{"formula": "(1 0 0) ordered MgTe₀.₂₅S₀.₇₅ surface", "sg": "Pm3̄m", "xc": "r²SCAN", "surface energy σ [J m⁻²]": 0.23}
{"formula": "lutetium beryllium germanide (LuBeGe)", "sg": "P6̄m2", "case": "(112̄2)-oriented surface", "xc": "r²SCAN+rVV10", "surface energy σ [J m⁻²]": 1.83}
{"formula": "LaCuAl₆ intermetallic", "sg": "P4/mmm", "case": "(1 1 3)-oriented surface", "xc": "r²SCAN", "surface energy σ [J m⁻²]": 1.09}
{"formula": "AgZnGaS3", "sg": "Cm", "case": "(112) surface", "xc": "r²SCAN+rVV10", "surface energy σ [J m⁻²]": 0.63}
{"formula": "(3 2 1) A15 Zr₃Au surface", "xc": "r²SCAN+rVV10", "surface energy σ [J m⁻²]": 2.14}
{"formula": "zirconium aluminum carbide (Zr₃AlC)", "sg": "Cmcm", "case": "(0 2 3)-oriented surface", "xc": "r²SCAN", "surface energy σ [J m⁻²]": 1.98}
{"formula": "(101̄2) Zr₅Si₃B surface", "sg": "P6₃/mcm", "xc": "r²SCAN", "surface energy σ [J m⁻²]": 1.96}
{"formula": "(0001) ordered BiSbTe₁.₅Se₁.₅ surface", "sg": "R3m", "xc": "r²SCAN+rVV10", "surface energy σ [J m⁻²]": 0.17}